Simulation summary

monoclinic Li2GeSiO5 [Cm, monoclinic] / r²SCAN+rVV10 / calculated minimum direct energy gap: 4.39 eV
LiSbS2 [Pna21] / r²SCAN+rVV10, averaged at 300 K / avg. mh*: 0.17 m0
trigonal Tl2SrO2 [P-3m1, trigonal] / a calculation of effective masses (r²SCAN on HSE06's structure, without spin-orbit coupling) / average effective mass of holes with the r²SCAN functional: 1.46 m0 / electron DOS mass: 0.30 m0 / electron effective mass in the lightest direction: 0.22 m0 / electron effective mass in the heaviest direction: 0.36 m0 / energy separation to the next conduction band at the CBM: 3.27 eV / DOS effective mass md* for holes: 5.75 m0
rhombohedral Na2Ca3I8 [R-3m, rhombohedral] / DD-r²SCANH with spin-orbit coupling / calculated Eg: 6.0 eV
monoclinic AcBiO2Se [Cm, monoclinic] / hybrid DFT (HSE06) / calculated Eg: 2.6 eV
NaCaBiSe3 [Cc] / hybrid DFT (HSE06) / calculated Eg: 1.8 eV
monoclinic LaCuTeS [P2_1/c, monoclinic] / DFT (r2SCAN) / average electron effective mass: 0.47 m0
chalcopyrite ZnSiAs2 / a calculation of effective masses (r²SCAN on HSE06's structure, without spin-orbit coupling) / avg. mh*: 0.35 m0 / electron DOS mass: 0.56 m0 / electron effective mass in the lightest direction: 0.30 m0 / electron effective mass in the heaviest direction: 0.66 m0 / energy separation to the next conduction band at the CBM: 0.16 eV / DOS effective mass md* for holes: 0.38 m0